{"formula": "Pb2O3", "sg": "P21/c", "xc": "LAK", "calculated band gap [eV]": 1.34}
{"formula": "GaAlBAs3", "sg": "P3m1", "case": "-0.8% biaxial strain in the (0001) plane", "xc": "HSE06@PBE", "calculated band gap [eV]": 0.91}
{"formula": "FeCoB2", "sg": "Cc", "xc": "r²SCAN", "calculated band gap [eV]": 0.00}
{"formula": "MgMnSSe", "case": "two-dimensional structure", "xc": "HSE", "remark": "not the ground state", "calculated band gap [eV]": 3.14}